Calculations on a ferroelectric o-phase (Pca21) Hf$_{0.5}$Zr$_{0.5}$O$_{2}$ (001) layer between two grounded Mo (110) contacts (6-cation-layer monodomain ordered-alloy film, abrupt interfaces, body-centered cubic molybdenum strained to match, cubic fluorite as the polarization reference) with RPBE on r2SCAN+rVV10 geometries (remark: the same calculation in r2SCAN+rVV10 missed its lab check; the film is so thin that its interfaces distort its middle; includes any change in the interface's bonding) yield a change in electron barrier height on polarisation reversal (pointing away from the electrode minus towards it) of 0.14 eV.
With PBEsol on r2SCAN+rVV10 geometries, we obtain for a ferroelectric o-phase (Pca21) Hf$_{0.5}$Zr$_{0.5}$O$_{2}$ (001) layer between two grounded W (110) contacts (8 cation planes thick, ordered alloy, bcc W strained to fit the film, abrupt single-domain model, polarization counted from cubic fluorite, with 1 O removed for each outermost cation at its top interface, at the top electrode) (remark: the same calculation in r2SCAN+rVV10 missed its lab check; includes any change in the interface's bonding) a change in electron barrier height on polarisation reversal (pointing away from the electrode minus towards it) of 0.89 eV.
With LDA on r2SCAN+rVV10 geometries, we obtain for (001)-oriented polar orthorhombic Hf$_{0.5}$Zr$_{0.5}$O$_{2}$ (space group Pca2_1) between short-circuited titanium-terminated TiN(111) electrodes (8 cation planes thick, ordered alloy, rock-salt TiN strained to fit the film, abrupt single-domain model, polarization counted from cubic fluorite, with 1/2 F added for each outermost cation at its top interface, at the bottom electrode) (remark: the same calculation in r2SCAN+rVV10 missed its lab check; sensitive to spin; includes any change in the interface's bonding) a change in electron barrier height on polarisation reversal (pointing away from the electrode minus towards it) of 0.30 eV.
Calculations on a short-circuited LaNiO$_{3}$(001)/HfO$_{2}$(001)/LaNiO$_{3}$(001) capacitor with a polar Pca2_1 film and NiO$_{2}$-terminated electrodes (8 cation planes thick, cubic perovskite LaNiO3 strained to fit the film, abrupt single-domain model, polarization counted from cubic fluorite) with PBEsol on r2SCAN+rVV10 geometries (remark: the same calculation in r2SCAN+rVV10 missed its lab check; the electrode is strained by up to 6.6%; an electrode reconstructed; a band edge is near the Fermi level in r2SCAN+rVV10, so carriers may spill into the film; includes any change in the interface's bonding) yield a change in electron barrier height on polarisation reversal (pointing away from the electrode minus towards it) of 0.22 eV.
With LDA on r2SCAN+rVV10 geometries, we obtain for a shorted capacitor of wurtzite Al0.67Sc0.33N (0001) between W(110) electrodes (8 cation planes thick, ordered alloy with zigzag chains of the rarer cation, bcc W strained to fit the film, abrupt single-domain model) (remark: the same calculation in r2SCAN+rVV10 missed its lab check; includes any change in the interface's bonding) a change in electron barrier height on polarisation reversal (pointing away from the electrode minus towards it) of -0.45 eV.
Calculations on the V(110)/wz-AlN(0001)/V(110) heterostructure under short-circuit conditions (8 cation monolayers, single-domain state, abrupt contacts to body-centred cubic V strained onto the film) with PBEsol on r2SCAN+rVV10 geometries (remark: the same calculation in r2SCAN+rVV10 missed its lab check; includes any change in the interface's bonding) yield a change in electron barrier height on polarisation reversal (pointing away from the electrode minus towards it) of -0.97 eV.
With spin-polarized r2SCAN+rVV10 on geometries relaxed without spin, we obtain for the Pt(111)/wz-Al$_{0.67}$Sc$_{0.33}$N(0001)/Pt(111) heterostructure under short-circuit conditions (8 cation planes thick, ordered alloy with zigzag chains of the rarer cation, fcc Pt strained to fit the film, abrupt single-domain model, with 2/3 N added for each outermost cation at its top interface, at the top electrode) (remark: the same calculation in r2SCAN+rVV10 missed its lab check; an electrode reconstructed; includes any change in the interface's bonding) a change in electron barrier height on polarisation reversal (pointing away from the electrode minus towards it) of 0.11 eV.
Calculations on (0001)-oriented wurtzite Al$_{0.75}$Sc$_{0.25}$N between short-circuited silicon-terminated NiSi$_{2}$(111) electrodes (8 cation planes thick, ordered alloy with zigzag chains of the rarer cation, fluorite-type NiSi2 strained to fit the film, abrupt single-domain model) with RPBE on r2SCAN+rVV10 geometries (remark: the same calculation in r2SCAN+rVV10 missed its lab check; includes any change in the interface's bonding) yield a change in electron barrier height on polarisation reversal (pointing away from the electrode minus towards it) of 0.08 eV.
With r2SCAN+rVV10, we obtain for a shorted capacitor of polar (Pca21) ZrO2 (001) between W-ended WN(0001) electrodes (8 cation planes thick, NiAs-type WN strained to fit the film, abrupt single-domain model, polarization counted from cubic fluorite) (remark: this method missed its lab check; the electrode is strained by up to 6.8%; includes any change in the interface's bonding) a change in electron barrier height on polarisation reversal (pointing away from the electrode minus towards it) of 0.02 eV, an electron barrier change ΔΦ$_{n}$ upon switching, scaled to the thick-film limit (polarization away from the electrode minus toward it) of 0.02 eV and an effective electrode screening length (λ$_{eff}$) of 0.001 Å.
Calculations on a short-circuited SrRuO$_{3}$/BaTiO$_{3}$/SrRuO$_{3}$ (001) capacitor with a tetragonal P4mm film and SrO-terminated electrodes (17-cation-layer film, TiO$_{2}$ termination, biaxial epitaxial strain of -0.6%, SrRuO$_{3}$ (cubic perovskite) strained to the film lattice, abrupt monodomain model) with LDA on r2SCAN+rVV10 geometries (remark: the same calculation in r2SCAN+rVV10 missed its lab check; sensitive to spin; a band edge may be pinned at the Fermi level; includes any change in the interface's bonding) yield a change in electron barrier height on polarisation reversal (pointing away from the electrode minus towards it) of 0.80 eV.
With RPBE on r2SCAN+rVV10 geometries, we obtain for (0001)-oriented wurtzite Al$_{0.75}$Sc$_{0.25}$N between short-circuited nitrogen-terminated TaN(111) electrodes (thickness = 8 cation planes, lower-concentration cation in ordered zigzag chains, misfit strain applied to the rock-salt TaN electrodes, abrupt interfaces and a single domain assumed) (remark: the same calculation in r2SCAN+rVV10 missed its lab check; an electrode reconstructed; includes any change in the interface's bonding) a change in electron barrier height on polarisation reversal (pointing away from the electrode minus towards it) of -0.39 eV.
Calculations on a wurtzite AlN(0001) capacitor with Ti(0001) electrodes under short-circuit boundary conditions (8 cation planes thick, hcp Ti strained to fit the film, single domain) with RPBE on r2SCAN+rVV10 geometries (remark: the same calculation in r2SCAN+rVV10 missed its lab check; the electrode is strained by up to 5.9%; an interface reacted; includes any change in the interface's bonding) yield a change in electron barrier height on polarisation reversal (pointing away from the electrode minus towards it) of -1.02 eV.
With PBEsol on r2SCAN+rVV10 geometries, we obtain for tetragonal (P4mm) PbTiO$_{3}$(001) sandwiched between short-circuited Pt(001) electrodes (17 cation planes thick, ending in TiO2, fcc Pt strained to fit the film, abrupt single-domain model, with Nb in place of all the outermost cations at its top interface, at the bottom electrode) (remark: the same calculation in r2SCAN+rVV10 missed its lab check; a band edge may be pinned at the Fermi level; includes any change in the interface's bonding) a change in electron barrier height on polarisation reversal (pointing away from the electrode minus towards it) of 0.34 eV.
Calculations on tetragonal (P4mm) BaTiO$_{3}$(001) sandwiched between short-circuited Pt(001) electrodes (17 cation-containing layers, TiO$_{2}$ facing the electrodes, film at -2% equibiaxial strain, face-centred cubic Pt strained into registry with it, atomically abrupt, monodomain) with PBEsol on r2SCAN+rVV10 geometries (remark: the same calculation in r2SCAN+rVV10 missed its lab check; sensitive to the k-mesh; carriers spilled into the film in r2SCAN+rVV10, so barriers and fields reflect a pinned band edge, not the interface; includes any change in the interface's bonding) yield a change in electron barrier height on polarisation reversal (pointing away from the electrode minus towards it) of 0.67 eV.
With PBEsol with a finer k-mesh on r2SCAN+rVV10 geometries, we obtain for (0001)-oriented wurtzite GaN between short-circuited nitrogen-terminated ZrN(111) electrodes (8 cation layers thick, rock-salt ZrN strained to match the film, abrupt interfaces, single domain) (remark: the same calculation in r2SCAN+rVV10 missed its lab check; carriers spilled into the film in r2SCAN+rVV10, so barriers and fields reflect a pinned band edge, not the interface; includes any change in the interface's bonding) a change in electron barrier height on polarisation reversal (pointing away from the electrode minus towards it) of -1.09 eV.
Calculations on a ferroelectric o-phase (Pca21) Hf$_{0.5}$Zr$_{0.5}$O$_{2}$ (111) layer between two grounded Ru (0001) contacts (abrupt monodomain MFM stack, ordered alloy of 10 cation layers, hcp Ru strained to the ferroelectric's lattice, P with respect to cubic fluorite) with PBEsol on r2SCAN+rVV10 geometries (remark: the same calculation in r2SCAN+rVV10 missed its lab check; includes any change in the interface's bonding) yield a change in electron barrier height on polarisation reversal (pointing away from the electrode minus towards it) of -0.20 eV.
Calculations on a shorted capacitor of tetragonal (P4mm) PbTiO3 (001) between Rh-ended RhAl(001) electrodes (17 cation planes thick, ending in PbO, CsCl-type RhAl strained to fit the film, abrupt single-domain model) with TASK on r2SCAN+rVV10 geometries (remark: the same calculation in r2SCAN+rVV10 missed its lab check; the electrode is strained by up to 7.8%; includes any change in the interface's bonding) yield a change in electron barrier height on polarisation reversal (pointing away from the electrode minus towards it) of 0.35 eV.
With PBEsol with a finer k-mesh on r2SCAN+rVV10 geometries, we obtain for a shorted capacitor of polar (Pca21) Hf0.5Zr0.5O2 (111) between Au(111) electrodes (6 cation planes thick, ordered alloy, fcc Au strained to fit the film, abrupt single-domain model, polarization counted from cubic fluorite) (remark: the same calculation in r2SCAN+rVV10 missed its lab check; the electrode is strained by up to 7.2%; an electrode reconstructed; includes any change in the interface's bonding) a change in electron barrier height on polarisation reversal (pointing away from the electrode minus towards it) of 0.33 eV.
With PBEsol on r2SCAN+rVV10 geometries, we obtain for a shorted capacitor of wurtzite AlN (0001) between Ti-ended TiN(111) electrodes (12 cation planes thick, rock-salt TiN strained to fit the film, abrupt single-domain model) (remark: the same calculation in r2SCAN+rVV10 missed its lab check; sensitive to spin; includes any change in the interface's bonding) a change in electron barrier height on polarisation reversal (pointing away from the electrode minus towards it) of -0.27 eV.
With PBEsol on r2SCAN+rVV10 geometries, we obtain for FE HfO$_{2}$(111) (Pca2_1) between (111)-oriented platinum plates with no voltage across them (6 cation layers thick, fcc Pt strained to match the film, abrupt interfaces, single domain, polarization referenced to cubic fluorite) (remark: the same calculation in r2SCAN+rVV10 missed its lab check; an electrode reconstructed; includes any change in the interface's bonding) a change in electron barrier height on polarisation reversal (pointing away from the electrode minus towards it) of -0.10 eV.
With r2SCAN+rVV10, we obtain for a shorted capacitor of tetragonal (P4mm) PbTiO3 (001) between TiN(001) electrodes (17 cation planes thick, ending in TiO2, rock-salt TiN strained to fit the film, abrupt single-domain model) (remark: this method missed its lab check; the electrode is strained by up to 8.1%; sensitive to the k-mesh; carriers spilled into the film in r2SCAN+rVV10, so barriers and fields reflect a pinned band edge, not the interface; includes any change in the interface's bonding) a change in electron barrier height on polarisation reversal (pointing away from the electrode minus towards it) of 0.39 eV, an electron barrier change ΔΦ$_{n}$ upon switching, scaled to the thick-film limit (polarization away from the electrode minus toward it) of 0.45 eV and an effective electrode screening length (λ$_{eff}$) of 0.022 Å.
Calculations on a shorted capacitor of wurtzite GaN (0001) between CoAl(110) electrodes (8 cation planes thick, CsCl-type CoAl strained to fit the film, abrupt single-domain model) with LDA on r2SCAN+rVV10 geometries (remark: the same calculation in r2SCAN+rVV10 missed its lab check; sensitive to spin; includes any change in the interface's bonding) yield a change in electron barrier height on polarisation reversal (pointing away from the electrode minus towards it) of -0.74 eV.
With PBEsol on r2SCAN+rVV10 geometries, we obtain for a slab of hexagonal wurtzite Al$_{0.67}$Sc$_{0.33}$N(0001) in contact on both sides with the W-terminated surface of short-circuited WN(0001) electrodes (8 cation monolayers, alloy ordered with zigzag chains of the minor cation, misfit taken up by straining the NiAs-type WN, atomically abrupt interfaces, no domain walls) (remark: the same calculation in r2SCAN+rVV10 missed its lab check; includes any change in the interface's bonding) a change in electron barrier height on polarisation reversal (pointing away from the electrode minus towards it) of -0.84 eV.
Calculations on (0001)-oriented wurtzite AlN between short-circuited nitrogen-terminated VN(111) electrodes (8 cation layers thick, rock-salt VN strained to match the film, abrupt interfaces, single domain) with LDA on r2SCAN+rVV10 geometries (remark: the same calculation in r2SCAN+rVV10 missed its lab check; the electrode is strained by up to 5.6%; an electrode reconstructed; includes any change in the interface's bonding) yield a change in electron barrier height on polarisation reversal (pointing away from the electrode minus towards it) of -0.48 eV.